- low-density a-InGaZnO4 (ρ = 4.75 g/cm³), O atom (bonded to 1 In, 1 Ga and 1 Zn; 3.01 Å from the defect) at an O vacancy holding one H (charge +1; as H on metal; the missing O was bonded to 2 In and 1 Ga; nearest metals Ga at 1.9 Å, In at 2.1 Å, In at 2.5 Å, Ga at 3.3 Å and In at 3.7 Å): HSE06 on r2SCAN geometries (remark: such values missed their lab check; a learned potential made the glass) ¹⁷O NMR quadrupolar coupling parameter C_Q 6.00 MHz